First-principles data

At the r2SCAN+rVV10 shifted to the HSE06 gap level, C10H10N2 (#43) shows a refractive index at 589 nm (along a) of 1.55, a refractive index at 589 nm (along b) of 2.21 and a refractive index at 589 nm (along c) of 1.90.